First-principles data

At the transition-state theory on r2SCAN+rVV10 level, the reaction O-[C4H12NSi]* + Ru(EtCp)(NC4H4) → O-Ru(NC4H4)* + [C4H12NSi]EtCp (Ru(EtCp)(NC4H4) = (ethylcyclopentadienyl)(pyrrolyl)ruthenium) at a full inhibitor layer of bis(dimethylamino)dimethylsilane (bound by SiMe2(NMe2)2 + H* → SiC4H12N* + C2H7N; 2.1 per nm²) on amorphous SiO2 surface bearing 4.1 OH groups per nm² (1.45 nm² cell, gas at 10 Pa) (remark: not checked against measurements; a higher saddle may lie on the way; from a constrained structure, not a true saddle; one patch of a glass that a learned potential made; the slab has a lower form; with estimated vibrations) shows a log10 of the prefactor of the reaction from the adsorbed state in s⁻¹ (250 °C) of 11.8 and a log10 of the rate constant of the reaction from the adsorbed state in s⁻¹ (250 °C) of -23.4.